## hafnon (HfSiO₄), F_O center, charge +1, atom: Hf with 7 O at 2.03 to 2.29 Å and 1 F at 2.28 Å, 2.3 Å from the defect
PBEsol ΔSCF on r2SCAN geometries results
remark: such values missed their lab check, which had only other elements; the frozen core may make Hf's shifts 10 to 20% too large
Hf 4f core-level binding energy shift from the defect-free crystal: 0.57 eV

## O-enriched TiN(001)/monoclinic HfO₂(010)/TiN(001) heterostructure (O excess of 3.7 nm⁻²), Hf atom (bonded to 5 O at 1.94 to 2.14 Å; 2.0 Å from the defect's centre; 3.2 Å into the monoclinic HfO2(010) from the electrode's outer plane) at an O vacancy (2.0 Å into the monoclinic HfO2(010) from the electrode's outer plane) in a stack
r2SCAN ΔSCF results
remark: atoms' shifts narrowly missed their lab check; one small model of the interface; includes a wider rearrangement of the stack; atoms move off their sites; the defect has rebonded away from its first site; the shift's zero is unsure by a few tenths of an eV; the frozen core made Hf's shifts 21% too large in test molecules
Hf 4f core-level binding-energy shift ΔEB from the mean peak position 3 to 5.5 Å from the metal in monoclinic HfO₂(010) with the defect absent: -0.19 eV